Computed values

Calculations on orthorhombic plumbous oxide with AMSET (on r2SCAN's bands) yield a mobility of electrons in the cell of 71.8 cm²/(V s) and a mobility of holes in the cell of 2.4 cm²/(V s).
With AMSET (on r2SCAN's bands), we obtain for Bi2Mg8Te5 (C2) (light: 520, lifetime: 1, gap: HSE06, bands: semilocal) a mobility of electrons in the cell of 336.0 cm²/(V s) and a mobility of holes in the cell of 8.5 cm²/(V s).
With AMSET (on r2SCAN's bands), we obtain for KSbO<sub>2</sub> (C2/c) (light: 405, lifetime: 1, gap: HSE06, bands: semilocal) a mobility of electrons in the cell of 25.7 cm²/(V s) and a mobility of holes in the cell of 3.9 cm²/(V s).
Calculations on In<sub>3</sub>Te<sub>4</sub>I (C2) (light: sun, lifetime: 1, gap: G0W0, bands: semilocal) with AMSET (on r2SCAN's bands) yield a mobility of electrons in the cell of 116.7 cm²/(V s) and a mobility of holes in the cell of 31.6 cm²/(V s).
Calculations on SbI2Cl (P21) with AMSET (on r2SCAN's bands) yield a mobility of electrons in the cell of 12.4 cm²/(V s) and a mobility of holes in the cell of 2.0 cm²/(V s).
Calculations on InAlAs2 (Pna21) (light: sun, lifetime: 1, gap: HSE06, bands: semilocal) with AMSET (on r2SCAN's bands) yield a mobility of electrons in the cell of 2013.2 cm²/(V s) and a mobility of holes in the cell of 104.3 cm²/(V s).
Calculations on MgCd<sub>2</sub>Ge<sub>3</sub>P<sub>6</sub> (I-42d) (light: 520, lifetime: 1, gap: HSE06, bands: semilocal) with AMSET (on r2SCAN's bands) yield a mobility of electrons in the cell of 487.4 cm²/(V s) and a mobility of holes in the cell of 319.9 cm²/(V s).
Calculations on ZnInAlAs<sub>2</sub>Te (Cm) (light: sun, lifetime: 1, gap: HSE06, bands: semilocal) with AMSET (on r2SCAN's bands) yield a mobility of electrons in the cell of 1476.1 cm²/(V s) and a mobility of holes in the cell of 136.5 cm²/(V s).
With AMSET (on r2SCAN's bands), we obtain for CdZn3As2I2 (C2) (light: lamp, lifetime: 1, gap: HSE06, bands: semilocal) a mobility of electrons in the cell of 167.6 cm²/(V s) and a mobility of holes in the cell of 16.5 cm²/(V s).
Calculations on CdZn<sub>2</sub>TeSe<sub>2</sub> (Cc) (light: lamp, lifetime: 1, gap: HSE06, bands: semilocal) with AMSET (on r2SCAN's bands) yield a mobility of electrons in the cell of 534.6 cm²/(V s) and a mobility of holes in the cell of 42.7 cm²/(V s).
Calculations on the magnesium mercury zinc sulfide MgHgZn<sub>2</sub>S<sub>4</sub> (I-4) (light: 450, lifetime: 1, gap: HSE06, bands: semilocal) with AMSET (on r2SCAN's bands) yield a mobility of electrons in the cell of 142.7 cm²/(V s) and a mobility of holes in the cell of 12.8 cm²/(V s).
Calculations on MgInAsTe (Pmn2<sub>1</sub>) (light: sun, lifetime: 1, gap: HSE06, bands: semilocal) with AMSET (on r2SCAN's bands) yield a mobility of electrons in the cell of 645.2 cm²/(V s) and a mobility of holes in the cell of 61.1 cm²/(V s).
Calculations on Sr<sub>4</sub>BiSbTe (I2<sub>1</sub>2<sub>1</sub>2<sub>1</sub>) (light: sun, lifetime: 1, gap: HSE06, bands: semilocal) with AMSET (on r2SCAN's bands) yield a mobility of electrons in the cell of 6.4 cm²/(V s) and a mobility of holes in the cell of 53.3 cm²/(V s).
With AMSET (on r2SCAN's bands), we obtain for LiBaSr<sub>2</sub>Sc<sub>2</sub>GaAs<sub>2</sub>O<sub>5</sub> (I-4m2) (light: sun, lifetime: 1, gap: HSE06, bands: semilocal) a mobility of electrons in the cell of 35.4 cm²/(V s) and a mobility of holes in the cell of 14.4 cm²/(V s).
Calculations on Ba4Sb2Te (I-42d) (light: 638, lifetime: 1, gap: G0W0, bands: semilocal) with AMSET (on r2SCAN's bands) yield a mobility of electrons in the cell of 20.5 cm²/(V s) and a mobility of holes in the cell of 35.1 cm²/(V s).
With AMSET (on r2SCAN's bands), we obtain for the cadmium zinc selenide CdZnSe<sub>2</sub> (P-4m2) (light: lamp, lifetime: 1, gap: HSE06, bands: semilocal, shift: 0.09) (remark: with an input set by hand) a mobility of electrons in the cell of 466.5 cm²/(V s) and a mobility of holes in the cell of 33.0 cm²/(V s).
With AMSET (on r2SCAN's bands), we obtain for the mercury zinc indium selenide HgZn<sub>2</sub>In<sub>4</sub>Se<sub>9</sub> (C2) (light: sun, lifetime: 1, gap: HSE06, bands: semilocal) a mobility of electrons in the cell of 277.2 cm²/(V s) and a mobility of holes in the cell of 23.5 cm²/(V s).
Calculations on TaOI<sub>2</sub>Br (C2/m) with AMSET (on r2SCAN's bands) yield a mobility of electrons in the cell of 1.0 cm²/(V s) and a mobility of holes in the cell of 8.0 cm²/(V s).
With AMSET (on r2SCAN's bands), we obtain for tellurium-I a mobility of electrons in the cell of 2676.7 cm²/(V s) and a mobility of holes in the cell of 1163.1 cm²/(V s).
With AMSET (on r2SCAN's bands), we obtain for the cesium bismuth selenide CsBiSe<sub>2</sub> (C2/c) (light: 520, lifetime: 1, gap: HSE06, bands: semilocal) a mobility of electrons in the cell of 6.6 cm²/(V s) and a mobility of holes in the cell of 0.8 cm²/(V s).
With AMSET (on r2SCAN's bands), we obtain for the magnesium cadmium zinc telluride MgCd<sub>2</sub>ZnTe<sub>4</sub> (I-4) (light: lamp, lifetime: 1, gap: HSE06, bands: semilocal) a mobility of electrons in the cell of 385.5 cm²/(V s) and a mobility of holes in the cell of 37.0 cm²/(V s).
Calculations on PtI<sub>2</sub>Br<sub>2</sub> (Cmmm) with AMSET (on r2SCAN's bands) yield a mobility of electrons in the cell of 259.2 cm²/(V s) and a mobility of holes in the cell of 40.0 cm²/(V s).
With AMSET (on r2SCAN's bands), we obtain for silicon monotelluride (Cmc2<sub>1</sub>) a mobility of electrons in the cell of 237.3 cm²/(V s) and a mobility of holes in the cell of 71.1 cm²/(V s).
Calculations on LiGaAl<sub>2</sub>As<sub>2</sub>Se<sub>2</sub> (P-4m2) (light: 520, lifetime: 1, gap: HSE06, bands: semilocal) with AMSET (on r2SCAN's bands) yield a mobility of electrons in the cell of 435.6 cm²/(V s) and a mobility of holes in the cell of 58.7 cm²/(V s).